Within DD-r2SCANH, a neutral Ir-on-Mn antisite in TiMnIrSn in F-43m (supercell of 32 atoms) (remark: doubtful) is found to have a total magnetic moment per cell of 2 μ_B.

A neutral Al-on-Zr antisite (14-fold site) in Zr3AlC in Cmcm (pure-element reservoirs, 30-atom supercell) was studied in MACE-MPA-0 (machine-learned potential), where its defect formation energy equals 1.44 eV.

Pb2SnSTeSe in Cmcm was studied in MACE-MPA-0 (machine-learned potential), where its maximum phonon frequency at Γ (simulation cell) equals 197.8 cm⁻¹.

Within DFT (PBEsol), cubic potassium cadmium fluoride is found to have a mean high-frequency relative permittivity of 2.344, a mean long-wavelength refractive index of 1.531 and a birefringence n∥ − n⊥ relative to the optic axis of 0.000. In experiments on KCdF3 (Pnma), the refractive index is 1.46 (at 589 nm).

Within Stillinger-Weber (force field), Cd2Hg4S5Te in P3 is found to have a bulk elastic modulus of 61 GPa.

A (0001) slab of Ru2Co5 (~14 Å thick ({111} of the parent cubic lattice), outermost Ru replaced by Cu) was studied in hybrid DFT (HSE06), where its work function Φ equals 4.37 eV.

Ta8PdPt in P-1 was studied in rev-vdW-DF2, where its near-Fermi-level density of states (DOS, window half-width ≈ 0.4 eV) equals 0.819 states/eV per atom.

A neutral missing Li atom in RbLiWO4 in I-4 (pure-element reservoirs, 28-atom supercell) was studied in rVV10 (remark: doubtful: it includes the strain energy of another functional's geometry), where its defect formation energy equals 5.72 eV.

Ag substituting for Ti in B2 TiCo in Pm-3m (6.25% Ag) was studied in PBEsol+DMFT, where its largest persistent d-electron local moment in the paramagnet equals 0.534 μ_B and its largest instantaneous d-shell magnetic moment equals 1.624 μ_B.

Ag substituting for Mg in MgSiO3 post-perovskite in Cmcm (1 in 12) was studied in hybrid DFT (HSE06), where its theoretical widest gap in the density of states around EF equals 4.226 eV, its theoretical energy gap between occupied and unoccupied states equals 1.947 eV, its total magnetic moment per cell equals 1 μ_B and its largest local spin magnetic moment μ_spin equals 0.498 μ_B. As measured, undoped MgSiO3 (enstatite, Pbca) has a band gap of 8.8 eV (300 K, normal-incidence specular reflectance).

Within DFT (r2SCAN), CaNb2Ru3 in P4/mmm is found to have a near-Fermi-level density of states (DOS, window half-width ≈ 0.4 eV) of 0.574 states/eV per atom.

Within hybrid DFT (HSE06), a neutral missing Ni atom in YNiCu in Pmma (pure-element reservoirs, 24-atom supercell) (remark: doubtful: it includes the strain energy of another functional's geometry) is found to have a defect formation energy of 0.59 eV.

the (010) PtAuAg2 surface in C2/m (thickness t = 4.2 Å) was studied in DFT (r2SCAN), where its work function Φ equals 4.61 eV.

Within hybrid DFT (HSE06), a neutral missing Cd atom (site 3 of 3) in MgCd3Zn2O6 in Pm (supercell of 24 atoms) is found to have a theoretical energy gap between occupied and unoccupied states of 1.128 eV, a total magnetic moment per cell of 2 μ_B and a largest local spin magnetic moment μ_spin of 0.670 μ_B.

W2CoRuCu3Ni in C2/m was studied in DFT (PBEsol), where its ΔEf equals 0.27 eV per atom.

Sn3Si4Ge7 in R3 was studied in hybrid DFT (HSE06), where its theoretical widest gap in the density of states around EF equals 0.993 eV and its theoretical energy gap between occupied and unoccupied states equals 0.993 eV.

Within hybrid DFT (HSE06), a Ru-on-Au substitution in δ-AuSn in P63/mmc (substitution level 1/16) is found to have a near-Fermi-level density of states (DOS, window half-width ≈ 0.4 eV) of 0.303 states/eV per atom.

RhCo3 in P4/mmm was studied in OFR2, where its near-Fermi-level density of states (DOS, window half-width ≈ 0.2 eV) equals 1.151 states/eV per atom, its ⟨vF⟩ equals 3.227 10⁵ m/s, its spin polarization near the Fermi level equals -50.10 % and its largest local spin magnetic moment μ_spin equals 1.772 μ_B.

Within DFT (r2SCAN), a Lu-on-Sc substitution in Sc3Ir2Ga3 in P31m (substitution level 1/9) is found to have a cell length a of 6.985 Å, a cell parameter along the c axis of 3.409 Å, a ⟨d⟩ from the doped site to its 4 NNs of 2.791 Å and a relative change in volume per atom of 1.213 %.

the (11-20) Cd2SnS2Se surface in P3m1 (thickness t = 4.0 Å) was studied in HISS, where its ionization potential equals 6.31 eV.

the (10-11) Li2CaAg2As2 surface in R-3m (thickness t = 3.7 Å) was studied in r2SCAN+SOC (remark: doubtful: it includes the strain energy of another functional's geometry), where its surface energy per unit area equals 0.97 J m⁻².

Within DFT (r2SCAN), the (010) ordered Ga0.8Al0.2P0.6Sb0.4 surface in Cm (thickness t = 4.0 Å) is found to have an ionization potential of 5.52 eV.

Within HSE03, MnAu14Ge in Amm2 is found to have a near-Fermi-level density of states (DOS, window half-width ≈ 0.4 eV) of 0.307 states/eV per atom, a spin polarization near the Fermi level of -1.68 % and a largest local spin magnetic moment μ_spin of 4.532 μ_B.

A (101) slab of Hf3Ru2Pd (~12 Å thick ({310} of the parent cubic lattice), outermost Ru replaced by Fe) was studied in DFT (PBEsol), where its magnetization M equals 0.03 μB/atom.

A Br-on-I substitution (site 3 of 4) in cesium tetraiodomercurate in P21 (substitution level 1/16) was studied in DSH, where its theoretical widest gap in the density of states around EF equals 4.383 eV and its theoretical energy gap between occupied and unoccupied states equals 4.383 eV.

Within DFT (r2SCAN), a Ge-on-In substitution in chalcopyrite silver indium telluride (dopant: Ge, 12.5%) is found to have a cell length a of 6.517 Å, a cell parameter along the c axis of 12.80 Å, a ⟨d⟩ from the doped site to its 4 NNs of 2.763 Å and a relative change in volume per atom of -0.377 %.

Within SevenNet-l3i5 (machine-learned potential), the (010) calcium zirconate surface in Cmcm (thickness t = 15.5 Å) is found to have a surface energy per unit area of 1.36 J m⁻².

Ti2CN in P3m1 was studied in DFT (PBEsol), where its near-Fermi-level density of states (DOS, window half-width ≈ 0.4 eV) equals 0.305 states/eV per atom.

Within DFT (r2SCAN), the (100) Fe5Ir surface in Cmmm (thickness t = 6.1 Å) (remark: doubtful: it includes the strain energy of another functional's geometry) is found to have a surface energy per unit area of 2.55 J m⁻².

Fe substituting for Pd in Y2PdAu3Al4 in P-4m2 (1 in 4) was studied in r2SCAN+rVV10 (remark: doubtful: it includes the strain energy of another functional's geometry), where its substitutional energy equals 1.84 eV.

Within SCAN+rVV10, the (100) NaCuZrTe3 surface in Pnma (thickness t = 22.1 Å) (remark: doubtful: the gap is so narrow that the bands may be crossed or inverted) is found to have a theoretical min. direct gap of 0.095 eV.

A Zn-on-Pd substitution (site 3 of 4) in keithconnite (Pd20Te7) (substitution level 1/20) was studied in DFT (PBEsol), where its near-Fermi-level density of states (DOS, window half-width ≈ 0.4 eV) equals 0.425 states/eV per atom.